First-principles data

formula; space group; system; functional; mean atomic volume [Å³/atom]
BaPbSn₂O₆ (barium lead tin oxide); #123; uniaxial [110] strain of -0.8%; PBEsol; 14